DFT results

1. SnF3 (space group R-3, rhombohedral): DFT (r2SCAN) static dielectric constant κ 11.7
2. MoTe4Br (space group P-1): r2SCAN+rVV10 static dielectric constant κ 18.7
3. FeSiSe (space group Pmn21, orthorhombic): DFT (r2SCAN) static dielectric constant κ 33.0
4. Li3N3Br2 (space group C2/m, monoclinic): DFT (r2SCAN) static dielectric constant κ 13.8
5. BeC7N2 (space group I-4m2): DFT (r2SCAN) static dielectric constant κ 6.1
6. BiBaO2Cl (space group Cmcm, orthorhombic): DFT (r2SCAN) static dielectric constant κ 12.2
7. NiGeS (space group Cc, monoclinic): DFT (r2SCAN) static dielectric constant κ 24.1
8. KNaN6 (space group P4/nbm, tetragonal): DFT (r2SCAN) static dielectric constant κ 6.5
9. Li5I2Br3 (space group Cmc21): r2SCAN+D4 static dielectric constant κ 4.8
10. RbZn2Cl5 (space group P31m): r2SCAN+rVV10 static dielectric constant κ 7.3
11. WCa2O5 (space group P21/c, monoclinic): hybrid DFT (HSE06) static dielectric constant κ 23.9
12. Pd2TlS3 (space group R-3m, rhombohedral): r2SCAN+rVV10 static dielectric constant κ 19.4